{"formula": "ScTaNb4", "sg": "P-1", "xc": "DFT-r2SCAN", "nearest-neighbour Nb–Nb distance [angstrom]": 2.54, "d_NN(Ta–Nb) [angstrom]": 2.81, "d_NN(Sc–Nb) [angstrom]": 2.89}
{"formula": "LaMgPtAl", "sg": "Amm2", "xc": "DFT-r2SCAN", "Im ε_inter at ħω = 3 eV": 12, "Im ε_inter at ħω = 5 eV": 7.0}
{"formula": "K2MnCl2F4", "sg": "I4/mmm", "xc": "r2SCAN+U", "effective hole mass parallel to the ab plane [m_e]": 11, "hole effective mass along c [m_e]": 5.8}
{"formula": "Ba3PtAl10O20", "sg": "C2/m", "xc": "r2SCAN shifted to the HSE06 gap", "refractive index at 589 nm nearly normal to the bc plane": 1.75, "refractive index n_b at 589 nm": 1.76, "refractive index at 8° from [001] at a wavelength of 589 nm": 1.79}
{"formula": "TaFe5", "sg": "F-43m", "xc": "DFT-r2SCAN", "logarithmic volume derivative of the magnetic moment": 0.91, "bulk modulus of elasticity [GPa]": 180}
{"formula": "C12H12Eu2O16", "sg": "P-1", "xc": "r2SCAN+rVV10", "elastic stiffness constant C24 [GPa]": 17.1, "elastic stiffness constant C25 [GPa]": 12.6, "elastic stiffness constant C26 [GPa]": 5.7, "elastic stiffness constant C34 [GPa]": 25.8, "elastic stiffness constant C35 [GPa]": -2.0, "elastic stiffness constant C36 [GPa]": 5.4}
{"formula": "Sc5IrPt2In2", "sg": "P4/mbm", "xc": "DFT-r2SCAN", "number of electrons in occupied 5s states per In atom": 1.3, "mean energy of the filled indium 5s states measured from the Fermi level [eV]": -5.65, "number of electrons in occupied 5p states per In atom": 2.5, "mean energy of the filled indium 5p states measured from the Fermi level [eV]": -2.55}
{"formula": "La8RhZn2", "sg": "C2/m", "xc": "DFT-r2SCAN", "ρλ product along the least favorable axis [×10⁻¹⁶ Ω m²]": 36.5}